perovskite CaHfO3, (111) film at +2% biaxial strain, space group P21/c, pseudocubic axes a ≤ b ≤ c, single domain at 0 K and fixed strain / r2SCAN+rVV10 with PBEsol's Born charges and ε∞ (remark: not checked against measurements) / lowest principal static permittivity 24.4 / middle principal static permittivity 25.1 / highest principal static permittivity 42.5
a-SiO2 with a surface OH coverage of 4.1 per nm², inhibitor layer of hexafluoroacetylacetone (enol) (bound by Hhfac + OH* → C5HO2F6* + H2O), in-plane cell area 1.45 nm² / ωB97M-V//r2SCAN+rVV10 (remark: r2SCAN+rVV10 missed its lab check on layers' densities and losses; one patch of a glass that a learned potential made; the full layer is unfavourable at 200 °C and 100 Pa; the slab has a lower form; this layer may not form) / saturation coverage (until sites run out or further molecules gain over 0.5 eV less than the first) 2.8 molecules per nm²
zinc-blende AlAs in F-43m, Bi on Al's site / DD-RSH-CAM / distance from the Bi atom to its nearest neighbour, As (charge +2) 2.68 Å / displacement of the Bi atom from the lattice site (charge +2) 0.11 Å / distance from the Bi atom to its nearest neighbour, As (charge +1) 2.72 Å / displacement of the Bi atom from the lattice site (charge +1) 0.03 Å / distance from the Bi atom to its nearest neighbour, As (charge 0) 2.74 Å / displacement of the Bi atom from the lattice site (charge 0) 0.19 Å
the gas-phase dissociative electron attachment e⁻ + TiCpH2 → TiCpH + H⁻ / CCSD(T)//ωB97X-D3(BJ) (remark: not checked against measurements) / thermochemical threshold energy at 0 K 1.81 eV
GaEt3 adsorbed on a free monolayer of MoS2, with one top S in 16 missing, intact molecule, surface coverage 0.72 nm^-2 / r2SCAN+rVV10 / deformation energy of the surface 0.00 eV / deformation energy of the adsorbate 0.05 eV / interaction energy of the deformed adsorbate and surface -0.80 eV / nonlocal dispersion term of the adsorption energy -0.54 eV
Ti at the [1-10]-tilt Σ11 (113) symmetric grain boundary in fcc Ir, substituted for Ir, areal solute concentration 2.72 atoms/nm² / PBEsol + Landauer transport (remark: the same calculation in r2SCAN missed its lab check on pure metals' clean boundaries; the solute hardly binds there; the solute's site lies off the boundary plane; may not be converged) / specific resistance added to the clean boundary's 0.176 fΩ m² / specific resistance 0.455 fΩ m² / mean electron reflection probability 48.2 % / Landauer conductance per area 1.061 ×10¹⁵ S/m²
ligand redistribution TaF5(g) + SiCl4(g) → TaClF4(g) + SiCl3F(g) / ωB97M-V//ωB97X-D3(BJ) / Eckart tunneling factor at the highest transition state (100 °C) 1 / Eckart tunneling factor at the highest transition state (200 °C) 1 / Eckart tunneling factor at the highest transition state (300 °C) 1 / Eckart tunneling factor at the highest transition state (400 °C) 1
Si28B24N54C8H10 model of amorphous SiBCN with 8 at.% hydrogen, reaction B-N + HF → B-F + H-N of one molecule with one B-N bond, representative site, bond length 1.51 Å, first shell of attacked B: 2 N + 1 C, first shell of leaving N: 1 B + 2 Si at 124° and 140° to the bond / r2SCAN+rVV10 (remark: not checked against measurements; the glass is a bond-switching model; this glass's gap and easiest reactions may be those of defects) / energy of the molecule beside the bond before it reacts (relative to the free gas and the empty glass) 0.24 eV